First-principles data

r2SCAN gives LuUOs4 in F-43m a calculated electronic band gap of 0.0 eV.